Computed values

HSE06 hybrid DFT run on Fe3Ir, (100)-oriented slab, about 8 Å thick ({0001} on the underlying hexagonal axes), with Mn for the outermost Fe finished: net magnetization = 2.83 μ_B/atom
TASK run on MnRu3Ir2 (P2/m) finished: net magnetization = 0.34 μ_B/atom
r2SCAN meta-GGA run on Ni2BiSbO8 (#44) finished: net magnetization = 0.17 μ_B/atom
DFT (PBEsol) run on Pt3Ni, (100)-oriented slab, about 8 Å thick, with Co for the outermost Ni finished: net magnetization = 0.52 μ_B/atom
HSE06 hybrid DFT run on Co2In3 (#164) finished: net magnetization = 0.63 μ_B/atom
PBEsol+SOC run on plutonium dodecaboride (#225), (001) surface plane, 3.7 Å film finished: net magnetization = 0.32 μ_B/atom
HSEsol run on vanadium(IV) oxide(R) finished: net magnetization = 0.33 μ_B/atom
HSE06 hybrid DFT run on inverse trirutile WV2O6 finished: net magnetization = 0.44 μ_B/atom